DFT results

PBEsol on r2SCAN geometries run on In atom occupying an Ta site in amorphous Ta₂N, mean over sites (remark: not checked against measurements; a learned potential made the glass; only 1 site gave a value; sites were chosen for an easy hop of the host's atom) finished: binding energy of the solute–V_Ta pair at neighbouring sites (positive = bound) = 0.92 eV